{"compound": "BrCsI2K2", "space_group": "Cmmm", "method": "MS-PBEl", "remark": "doubtful: it includes the strain energy of another functional's geometry", "energy of mixing from CsK2Br3 and CsK2I3 in the I4/mmm structure [meV/atom]": 15.42}